First-principles data

Zn$_{5}$CdGeO$_{8}$ (Immm, no. 71) was studied in MACE-MPA-0 (machine-learned potential), where its B$_{0}$ equals 141 GPa.
TiRhCoTl (F-43m) was studied in GGA-PBEsol, where its B$_{0}$ equals 180 GPa.
Mn$_{3}$Fe$_{2}$Pt (P3m1, no. 156) was studied in GGA-PBEsol (remark: not the ground state; doubtful), where its B$_{0}$ equals 218 GPa.
Within EAM (force field), CoAu4Cu5 (P3m1) is found to have a B$_{0}$ of 144 GPa.